Computed values

Within GGA-PBEsol, CaY<sub>2</sub>Au<sub>3</sub> (P4/mmm) is found to have a lowest Γ-point phonon frequency excluding acoustic modes (imaginary reported as negative) of 44.44 cm⁻¹.